Calculated properties

## Rb2CdP2O7 (P21/c)
r2SCAN results
K/G: 2.35
longitudinal sound velocity v_L: 3.93 km s⁻¹
transverse wave speed c_T: 2.05 km s⁻¹
mean acoustic wave velocity: 2.29 km s⁻¹
characteristic Debye temperature Θ: 263 K
amorphous limit of the lattice thermal conductivity: 0.66 W/m-K

## SrMgSF2 (P4mm)
r2SCAN results
K/G: 2.25
longitudinal sound velocity v_L: 5.46 km s⁻¹
transverse wave speed c_T: 2.88 km s⁻¹
mean acoustic wave velocity: 3.22 km s⁻¹
characteristic Debye temperature Θ: 370 K
amorphous limit of the lattice thermal conductivity: 0.93 W/m-K

## intermetallic CaAu2ZnAl (I-4m2)
r2SCAN results
remark: metallic, and in good metals electrons carry most of the heat
K/G: 6.03
longitudinal sound velocity v_L: 3.38 km s⁻¹
transverse wave speed c_T: 1.25 km s⁻¹
mean acoustic wave velocity: 1.42 km s⁻¹
characteristic Debye temperature Θ: 155 K
amorphous limit of the lattice thermal conductivity: 0.44 W/m-K

## Ga4Al2Bi (C2/m)
r2SCAN results
remark: metallic, and in good metals electrons carry most of the heat
K/G: 4.42
longitudinal sound velocity v_L: 3.27 km s⁻¹
transverse wave speed c_T: 1.36 km s⁻¹
mean acoustic wave velocity: 1.54 km s⁻¹
characteristic Debye temperature Θ: 169 K
amorphous limit of the lattice thermal conductivity: 0.46 W/m-K

## intermetallic Ti6NiAl2 (P-62m)
r2SCAN results
remark: metallic, and in good metals electrons carry most of the heat
K/G: 1.77
longitudinal sound velocity v_L: 7.07 km s⁻¹
transverse wave speed c_T: 4.01 km s⁻¹
mean acoustic wave velocity: 4.46 km s⁻¹
characteristic Debye temperature Θ: 526 K
amorphous limit of the lattice thermal conductivity: 1.3 W/m-K

## Ag2PdPt3S8 (silver palladium platinum sulfide) (P2/m)
r2SCAN results
K/G: 3.06
longitudinal sound velocity v_L: 4.22 km s⁻¹
transverse wave speed c_T: 2.01 km s⁻¹
mean acoustic wave velocity: 2.27 km s⁻¹
characteristic Debye temperature Θ: 251 K
amorphous limit of the lattice thermal conductivity: 0.64 W/m-K

## BaAgScS3 (Pnma)
r2SCAN results
K/G: 1.92
longitudinal sound velocity v_L: 4.57 km s⁻¹
transverse wave speed c_T: 2.53 km s⁻¹
mean acoustic wave velocity: 2.82 km s⁻¹
characteristic Debye temperature Θ: 294 K
amorphous limit of the lattice thermal conductivity: 0.66 W/m-K

## ErMnGe (erbium manganese germanide) (Pnma)
r2SCAN results
remark: metallic, and in good metals electrons carry most of the heat
K/G: 1.54
longitudinal sound velocity v_L: 4.35 km s⁻¹
transverse wave speed c_T: 2.57 km s⁻¹
mean acoustic wave velocity: 2.85 km s⁻¹
characteristic Debye temperature Θ: 316 K
amorphous limit of the lattice thermal conductivity: 0.73 W/m-K